DFT results

crystal & symmetry & theory & result \\
\hline
NbTe3O9 & No. 9 & r²SCAN & average atomic basin volume of niobium from Bader analysis 9.3 Å³; average atomic basin volume of tellurium from Bader analysis 16.7 Å³; average atomic basin volume of oxygen from Bader analysis 15.1 Å³ \\
V10Si6C & No. 162 & r²SCAN & average atomic basin volume of vanadium from Bader analysis 10.0 Å³; average atomic basin volume of silicon from Bader analysis 16.4 Å³; average atomic basin volume of carbon from Bader analysis 10.8 Å³ \\
CaTiV(PO4)3 & No. 9 & r2SCAN+U & average atomic basin volume of calcium from Bader analysis 13.2 Å³; average atomic basin volume of titanium from Bader analysis 6.9 Å³; average atomic basin volume of vanadium from Bader analysis 7.8 Å³; average atomic basin volume of phosphorus from Bader analysis 2.8 Å³; average atomic basin volume of oxygen from Bader analysis 15.9 Å³ \\
KMo6S8 & No. 148 & r²SCAN & average atomic basin volume of potassium from Bader analysis 19.3 Å³; average atomic basin volume of molybdenum from Bader analysis 13.4 Å³; average atomic basin volume of sulfur from Bader analysis 24.5 Å³ \\
CaLa2BiO6 & No. 146 & r²SCAN & average atomic basin volume of calcium from Bader analysis 11.8 Å³; average atomic basin volume of lanthanum from Bader analysis 19.7 Å³; average atomic basin volume of bismuth from Bader analysis 16.1 Å³; average atomic basin volume of oxygen from Bader analysis 15.5 Å³ \\
CoPd2 & No. 12 & r²SCAN & average atomic basin volume of cobalt from Bader analysis 10.6 Å³; average atomic basin volume of palladium from Bader analysis 15.5 Å³ \\
Sr2Pd2In3 & C2/m & r²SCAN & average atomic basin volume of strontium from Bader analysis 20.8 Å³; average atomic basin volume of palladium from Bader analysis 26.3 Å³; average atomic basin volume of indium from Bader analysis 27.5 Å³ \\
Ag5(SeO4)F2 & No. 38 & r²SCAN & average atomic basin volume of silver from Bader analysis 19.9 Å³; average atomic basin volume of selenium from Bader analysis 9.0 Å³; average atomic basin volume of oxygen from Bader analysis 13.4 Å³; average atomic basin volume of fluorine from Bader analysis 12.9 Å³ \\
barium bismuthate & No. 146 & r²SCAN & average atomic basin volume of barium from Bader analysis 25.0 Å³; average atomic basin volume of bismuth from Bader analysis 16.6 Å³; average atomic basin volume of oxygen from Bader analysis 16.4 Å³ \\
NiCr2Te6 & P-31m & r2SCAN+rVV10 & average atomic basin volume of nickel from Bader analysis 12.5 Å³; average atomic basin volume of chromium from Bader analysis 12.0 Å³; average atomic basin volume of tellurium from Bader analysis 32.1 Å³ \\
Li3Ce2ZrSe6 & No. 12 & r²SCAN & average atomic basin volume of lithium from Bader analysis 4.1 Å³; average atomic basin volume of cerium from Bader analysis 21.0 Å³; average atomic basin volume of zirconium from Bader analysis 15.1 Å³; average atomic basin volume of selenium from Bader analysis 36.2 Å³ \\
SrCa4Mg2 & No. 65 & r²SCAN & average atomic basin volume of strontium from Bader analysis 28.1 Å³; average atomic basin volume of calcium from Bader analysis 26.7 Å³; average atomic basin volume of magnesium from Bader analysis 57.5 Å³ \\